Simulation summary

Calculations on Y3Sc2Sb3 (P63/mcm) with OFR2 yield an electronic density of states near the Fermi level (within about 0.4 eV) of 0.815 states/eV per atom.
Calculations on a neutral Cu vacancy defect (next to 10 Cu and 2 P) in Cu$_7$P (#225) (supercell of 32 atoms) with rMS-RPBEl yield an electronic density of states near the Fermi level (within about 0.4 eV) of 0.293 states/eV per atom.
With HSE06, we obtain for a neutral Si vacancy defect in Ti$_5$Si (#155) (supercell of 24 atoms) an electronic density of states near the Fermi level (within about 0.4 eV) of 0.590 states/eV per atom.
Calculations on a neutral Pt vacancy defect in NbPtCu (#187) (supercell of 36 atoms) with PBEsol yield an electronic density of states near the Fermi level (within about 0.4 eV) of 0.547 states/eV per atom.
Calculations on a neutral Ru vacancy defect in Ti$_5$Ru$_4$Cu (#83) (supercell of 30 atoms) with HSE06 yield an electronic density of states near the Fermi level (within about 0.4 eV) of 0.470 states/eV per atom.
With r2SCAN, we obtain for Al-site Sb in TiCu$_2$Al (#225) (1 of 8 replaced) an electronic density of states near the Fermi level (within about 0.4 eV) of 0.443 states/eV per atom.
Calculations on MnFe6Pt2Ni (P4mm) with PBEsol (remark: doubtful) yield an electronic density of states near the Fermi level (within about 0.4 eV) of 1.033 states/eV per atom, a spin polarisation in the vicinity of the Fermi level of -22.16 %, a G$_{VRH}$ of 92.37 GPa, an isotropic Young's modulus in the Voigt–Reuss–Hill (VRH) scheme of 242.0 GPa, a stiffness matrix element C11 of 378.5 GPa and a stiffness matrix element C12 of 98.61 GPa.
Calculations on a neutral Pd vacancy defect (site 2 of 7) in PtPd$_{14}$Bi (#38) (supercell of 32 atoms) with r2SCAN yield an electronic density of states near the Fermi level (within about 0.4 eV) of 1.393 states/eV per atom.
With HSE06, we obtain for Rh-site Ir in MnRhSi (#62) (1 of 8 replaced) an electronic density of states near the Fermi level (within about 0.4 eV) of 0.177 states/eV per atom, a spin polarisation in the vicinity of the Fermi level of 2.13 %, a total spin moment per cell of 32.79 Bohr magnetons and a maximum local spin moment of 4.199 Bohr magnetons.
With HSE12, we obtain for La$_4$Ge$_3$ (#220) (remark: doubtful) an electronic density of states near the Fermi level (within about 0.4 eV) of 0.263 states/eV per atom.
Calculations on a neutral Fe vacancy in Hf2Fe3Sn (P63/mmc) (36-atom cell) with PBEsol yield an electronic density of states near the Fermi level (within about 0.4 eV) of 0.744 states/eV per atom, a spin polarisation in the vicinity of the Fermi level of -9.81 % and a maximum local spin moment of 1.744 Bohr magnetons.
Calculations on Ti-site Cu in NiAs-type TiS (1 of 18 replaced) with r2SCAN+SOC yield an electronic density of states near the Fermi level (within about 0.4 eV) of 0.655 states/eV per atom.
Calculations on neutral N at an interstitial site in Y$_2$IrGa (#123) (supercell of 32 atoms) with HSE06 yield an electronic density of states near the Fermi level (within about 0.4 eV) of 0.385 states/eV per atom.
With AM05, we obtain for Ca$_6$FeN$_5$ (#193) an electronic density of states near the Fermi level (within about 0.4 eV) of 0.268 states/eV per atom, a spin polarisation in the vicinity of the Fermi level of 46.14 % and a maximum local spin moment of 2.109 Bohr magnetons.
Calculations on a neutral La vacancy defect (site 4 of 5) in La$_{14}$InSn (#123) (supercell of 32 atoms) with r2SCAN+SOC yield an electronic density of states near the Fermi level (within about 0.4 eV) of 1.372 states/eV per atom.
With r2SCAN+SOC, we obtain for neutral Al on the Ti site in Ti$_2$MoAl (#123) (supercell of 32 atoms) an electronic density of states near the Fermi level (within about 0.4 eV) of 0.671 states/eV per atom.
With mTASK, we obtain for La$_8$Ir$_3$ (#148) an electronic density of states near the Fermi level (within about 0.4 eV) of 0.819 states/eV per atom.
Calculations on a neutral vanadium vacancy defect in V$_3$FeGaSe$_8$ (#160) (supercell of 26 atoms) with r2SCAN+rVV10 (remark: doubtful: the cells may differ in a second way, such as a distortion that only some of them made, so their differences needn't come from the stated change) yield an electronic density of states near the Fermi level (within about 0.4 eV) of 0.338 states/eV per atom, a spin polarisation in the vicinity of the Fermi level of 36.47 %, a total spin moment per cell of 11 Bohr magnetons and a maximum local spin moment of 2.774 Bohr magnetons.
Calculations on a neutral In vacancy defect in MgPd$_3$In$_3$ (#166) (supercell of 28 atoms) with r2SCAN yield an electronic density of states near the Fermi level (within about 0.4 eV) of 0.386 states/eV per atom.
Calculations on the neutral Pd self-interstitial in YPd$_8$Ga$_4$ (#12) (supercell of 26 atoms) with HSE06 yield an electronic density of states near the Fermi level (within about 0.4 eV) of 0.294 states/eV per atom.
Calculations on Zr-site W in C15 ZrCr$_2$ (1 of 8 replaced) with r2SCAN (remark: doubtful: the average over energy may be far from the value at the Fermi level itself, and can even change the other way) yield an electronic density of states near the Fermi level (within about 0.4 eV) of 0.691 states/eV per atom.
Calculations on the neutral Y self-interstitial in La$_6$YS$_8$ (#139) (supercell of 30 atoms) with AM05 yield an electronic density of states near the Fermi level (within about 0.4 eV) of 0.499 states/eV per atom.
Calculations on Ti3RhZn2 (P4mm) with HSE06 yield an electronic density of states near the Fermi level (within about 0.4 eV) of 0.429 states/eV per atom.
With HISS, we obtain for TaCo$_4$Cu (#216) (remark: doubtful: the run may have ended in a false, metastable or unconverged electronic or spin state) an electronic density of states near the Fermi level (within about 0.4 eV) of 0.422 states/eV per atom, a spin polarisation in the vicinity of the Fermi level of -33.35 % and a maximum local spin moment of 1.875 Bohr magnetons.
Calculations on TaMn$_5$Al$_4$ (#123) with r2SCAN+rVV10 yield an electronic density of states near the Fermi level (within about 0.4 eV) of 0.626 states/eV per atom, a spin polarisation in the vicinity of the Fermi level of -22.63 % and a maximum local spin moment of 3.296 Bohr magnetons.
With r2SCAN, we obtain for Cr$_2$PtRh$_5$ (#123) (distant pair) an electronic density of states near the Fermi level (within about 0.4 eV) of 1.015 states/eV per atom, a spin polarisation in the vicinity of the Fermi level of 27.22 %, a total spin moment per cell of 7.505 Bohr magnetons, a maximum local spin moment of 2.821 Bohr magnetons and a defect pairing energy (negative when pairing is favourable) of 0.032 eV.
Calculations on Ta$_3$Ti$_2$WRu$_6$ (#44) with PBEsol yield an electronic density of states near the Fermi level (within about 0.4 eV) of 0.633 states/eV per atom and an excess enthalpy over a mechanical mixture of Immm Ta$_5$WRu$_6$ and Immm Ti$_5$WRu$_6$ of 26.55 meV atom⁻¹.
Calculations on Sn$_7$Ge$_3$Si$_4$ (#1) with AM05 yield an electronic density of states near the Fermi level (within about 0.4 eV) of 0.170 states/eV per atom.
Calculations on Hf substituting for V in B2 VRu (Pm-3m) (1 in 16) with WC yield an electronic density of states near the Fermi level (within about 0.4 eV) of 1.572 states/eV per atom.
Calculations on Mg-site Sn in MgLa$_4$Zn (#123) (1 of 4 replaced) with PBEsol yield an electronic density of states near the Fermi level (within about 0.4 eV) of 1.218 states/eV per atom.
With PBEsol, we obtain for a neutral Mg vacancy defect (13-fold site) in Mg$_3$Ag$_2$Ga$_4$Al$_2$ (#164) (supercell of 44 atoms) an electronic density of states near the Fermi level (within about 0.4 eV) of 0.299 states/eV per atom.
Calculations on Ba$_2$Ag$_4$SbAs$_3$ (#21) with HSE12s yield an electronic density of states near the Fermi level (within about 0.4 eV) of 0.249 states/eV per atom.